Computed values

NaCu4F8 (space group C2/m) / r²SCAN+U / mean Bader charge (Na): 0.92 e / mean Bader charge (Cu): 1.26 e / mean Bader charge (F): -0.75 e
triclinic MnSeO4·5H2O (space group P-1) / HSE06 hybrid DFT / calculated least direct gap: 4.06 eV
tetragonal Mg5InSn4 (space group P4/mmm) / r2SCAN meta-GGA / electrons per atom (filled shells, Sn 5p): 3.3 / band centre from the Fermi level (filled shells, Sn 5p): -2.94 eV
monoclinic RbMn(CN)3 (space group P21/c) / r2SCAN meta-GGA / effective density of valence states at 300 K: 4.9e+19 per cm³ / distance to the next valence band of its spin: 0.05 eV / distance to the valence top of the other spin: 0.73 eV
Bi2Se3 (space group C2/m) / r²SCAN+rVV10 / distance to the next valence band: 0.23 eV
cubic V3Al2C (space group P4132) / r2SCAN meta-GGA / states at the Fermi level: 0.52 per eV per atom
tetragonal Ca5PtAg4 (space group P4/mmm) / r2SCAN meta-GGA / reflectance (450 nm): 54 % / reflectance (550 nm): 69 % / reflectance (633 nm): 72 % / reflectance (650 nm): 71 %
rhombohedral TaHS2 (space group R3m) / HSE06 hybrid DFT / calculated band gap: 2.75 eV
orthorhombic lithium hydrazinium fluoroberyllate (space group Pna21) / r2SCAN meta-GGA / electrons per atom (filled shells, N 2p): 3.8 / band centre from the valence band top (filled shells, N 2p): -5.70 eV / electrons per atom (filled shells, H 1s): 0.4 / band centre from the valence band top (filled shells, H 1s): -6.70 eV / electrons per atom (filled shells, F 2p): 5.7 / band centre from the valence band top (filled shells, F 2p): -3.08 eV
orthorhombic TlH2SCl (space group Pmma) / HSE06 hybrid DFT / calculated band gap: 3.62 eV
trigonal La6Al2SiSe14 (space group P3) / r²SCAN+rVV10 / distance to the next valence band: 0.04 eV
monoclinic La6SiP2S3 (space group C2/m) / r²SCAN+rVV10 / mean Bader charge (La): 1.64 e / mean Bader charge (Si): -1.85 e / mean Bader charge (P): -1.80 e / mean Bader charge (S): -1.46 e